When a free-standing (11-20) film of 5 cation layers cut from wurtzite (P63mc) ZnO (bare) is calculated with r²SCAN+rVV10 (remark: not checked against measurements), the γ_surf (mean of both faces) is 1.35 J/m², the energy above the bulk wurtzite phase (P63mc) is 490.7 meV per cation and the absolute difference in E_vac between the top and bottom surfaces is 0.00 eV. When the dissociation of Ta(cyclo[CCHCHCHCH])* into Ta* and cyclo[CCHCHCHCH]* on the Si-terminated TaSi₂(101̄2) surface is calculated with rev-vdW-DF2 (remark: this method missed its lab check), the transition-state energy relative to the adsorbed reactant is 3.09 eV. We ran ωB97M-V//ωB97X-D3(BJ) on the gas-phase silylation Mo(CH2CHCH2)Cp(CO)2 + SiH4 → Mo(SiH3)Cp(CO)2 + CH3CHCH2 (remark: not checked against measurements) and found that its enthalpy change of the reaction at 298 K is 39.2 kJ mol⁻¹, its molar Gibbs energy change on reaction at 100 °C and a pressure of 1 bar is 19.6 kJ mol⁻¹, its molar Gibbs energy change on reaction at 200 °C and a pressure of 1 bar is 14.4 kJ mol⁻¹, its molar Gibbs energy change on reaction at 300 °C and a pressure of 1 bar is 9.2 kJ mol⁻¹ and its molar Gibbs energy change on reaction at 400 °C and a pressure of 1 bar is 4.0 kJ mol⁻¹. When the gas-phase ion-pair formation e⁻ + GaCl3(py) → GaCl2(py)⁺ + Cl⁻ + e⁻ (py: pyridine) is calculated with r²SCAN-D4//ωB97X-D3(BJ) (remark: not checked against measurements), the 0 K thermochemical threshold energy is 6.99 eV. When a surface Hf atom (bonded to 7 O; 2.6 Å below the surface's top heavy atom; one of 9 alike) of hydroxylated monoclinic (1̄11) HfO₂ with surface densities of 2.3 × 10¹⁴ cm⁻² terminal OH, 2.3 × 10¹⁴ cm⁻² bridging OH and 2.3 × 10¹⁴ cm⁻² H₂O is calculated with r²SCAN+rVV10, the distance from Hf to its nearest bonded O neighbour is 2.02 Å and the longest Hf–O bond length is 2.22 Å. We ran optB88-vdW//rev-vdW-DF2 on an adlayer of RhCp on Rh(111) (1.57 nm² cell) (remark: not checked against measurements) and found that its E_f per adsorbate at 5.7 nm⁻² (average, referenced to Rh(s), CH₄(g) and H₂(g)) is 5.93 eV. We ran PBEsol on a single Pt adatom on clean InP(110) (remark: the same calculation in r2SCAN+rVV10 missed its lab check on metal adatoms; the adatom is metastable, as it's lower once it enters or rearranges the surface) and found that its adatom binding energy relative to the free atom (negative = bound) is -5.531 eV. We ran r²SCAN+rVV10//rev-vdW-DF2 on the reaction Co(tmeda)Cl2* + Si* → Co(tmeda)Cl* + SiCl* on Si-terminated CoSi2(111) (tmeda: tetramethylethylenediamine) (remark: the same calculation in rev-vdW-DF2 missed its lab check; only an estimate, as no saddle converged) and found that its activation energy E_a (reference: reactants adsorbed separately) is 0.22 eV. We ran RPBE//rev-vdW-DF2 on the reaction CHCHCHC* → CHCHC* + CH* on Ru/Si-terminated CsCl-type RuSi(110) and found that its transition-state energy relative to the adsorbed reactant is 1.57 eV. When RuO4 adsorbed on a full inhibitor layer of butylamine (bound by BuNH2 → C4H10N* + ½ H2; 6.1 per nm²) on bare Cu(111) (1.48 nm² cell) is calculated with rev-vdW-DF2//r²SCAN+rVV10 (remark: not checked against measurements; it binds more strongly between the inhibitors; the adsorbed precursor is ionized, so this holds only at about one per cell), the molecular ΔE_ads (negative for binding) is -0.74 eV. When WOCl₂* on W(110) is calculated with rev-vdW-DF2 (remark: some starts fell apart, so it may be short-lived), the change in zero-point energy upon adsorption is 0.03 eV, the q_Bader(ads) is -1.03 e, the adsorbate-induced work function change, one adsorbate per 1.14 nm² is 0.23 eV and the highest adsorbate normal-mode frequency (harmonic approximation) is 600 cm-1. When a neutral Cr atom interacting with a neutral Ag atom in vacuum (lowest electronic state found, spin-unrestricted) is calculated with scalar-relativistic PBE0 (remark: unlike r2SCAN's), the net number of unpaired electrons at 1.2 Å is 1. We ran r²SCAN+rVV10 on a Cr adatom on Ir(111) and found that its closest Ir separation at the energetically most favourable adsorption site is 2.52 Å, its perpendicular height over the clean surface's highest atom, in the most favorable site is 1.97 Å, its Bader charge at the lowest-energy site is 0.85 e, its unsigned Hirshfeld spin moment of the adatom in its ground-state adsorption site is 3.86 Bohr magnetons and its relative energy of the hcp site with respect to the fcc site is -0.069 eV. When a carbon dangling bond back-bonded to three silicon atoms near the interface of SiO₂ on the polar basal faces of 4H-SiC (model #2) (0.8 Å into the 4H-SiC from interface 2, the C face, (000-1), of 4H-SiC against SiO2, total charge 0, reaction: C• + H2 → C-H + H) is calculated with r²SCAN+rVV10 (remark: one path at one site in one model; the same calculation in HSE06 missed its lab check), the initial-state energy, E_IS, with the lone neutral dangling bond and H₂ in the gas phase as the energy zero is -0.01 eV, the ΔE_TS vs. DB⁰ + H₂(g) is 0.78 eV, the final-state energy relative to the isolated neutral dangling bond and gas-phase H₂ is 0.16 eV and the reaction energy from isolated reactants to isolated products is 0.31 eV. When the first intermediate in the aqueous cleavage of the Si-Si bond of Si(SiH3)2(OH)-SiH3 (a cluster model of silicon) by HF (4 further explicit waters, etchant at 1 mol/L, associative path; at this point: adduct) is calculated with ωB97M-V/SMD//B3LYP-D4, the Wiberg bond order (WBO) of the silicon–silicon bond to the leaving group is 0.95, the partial charge on the central Si from IAO population analysis is 0.60 e, the intrinsic atomic orbital (IAO) charge of the departing silicon is 0.35 e and the Wiberg bond index of the newly formed Si–F bond is 0.35. When a substitutional nickel impurity at the silicon site in 4H-SiC (4H polytype, charge +1, spin 1/2, on the hexagonal site of Si, about Cs symmetry, nucleus: C with 4 Si at 1.88 to 1.89 Å, 4.74 Å from the atom with the most spin, mean of 2 alike) is calculated with HSE06, the smallest-magnitude principal value of the ¹³C hyperfine tensor is 5.54 MHz, the ¹³C hyperfine principal value A_2 (intermediate in magnitude) is 5.60 MHz, the largest-magnitude principal component of the carbon-13 HFC tensor is 11.0 MHz and the core polarisation term of the ¹³C isotropic HFCC is -1.58 MHz.